{"compound": "clean (0001) facet of Ru", "system": "reaction Hf(NEtMe)4 → Hf(NEtMe)3* + NEtMe* (Hf(NEtMe)4 = tetrakis(ethylmethylamido)hafnium) at a full inhibitor layer of acetylacetone (enol) (bound by Hacac → C5H7O2* + ½ H2; 2.5 per nm²), less one molecule per cell,, 1.57 nm² cell", "method": "r2SCAN+rVV10", "remark": "not checked against measurements; from a constrained structure, not a true saddle", "energy of the transition state with respect to the separated reactants [eV]": -0.14, "Ea from the adsorbed state [eV]": 1.25, "change in transition-state energy on inhibition, inhibited minus uninhibited, most favourable site on each surface [eV]": 2.94}
{"compound": "OH-terminated amorphous SiO₂ (4.1 OH nm⁻²)", "system": "reaction [C8H11O2Si]* + Mo(CO)6 → [C8H11O2Si]Mo(CO)5* + CO at a full inhibitor layer of trimethoxy(phenyl)silane (bound by SiPh(OMe)3 + H* → SiC8H11O2* + CH4O; 2.1 per nm²), less one molecule per cell,, 1.45 nm² cell", "method": "rev-vdW-DF2//r2SCAN+rVV10", "remark": "not checked against measurements; one patch of a glass that a learned potential made; the reference layer relaxed to a lower form; the slab has a lower form", "energy of the transition state with respect to the separated reactants [eV]": 1.04, "Ea from the adsorbed state [eV]": 1.70, "reaction energy from the separated reactants to the adsorbed products [eV]": 0.54, "ΔE_rxn (separated reactants → separated products) [eV]": 0.71}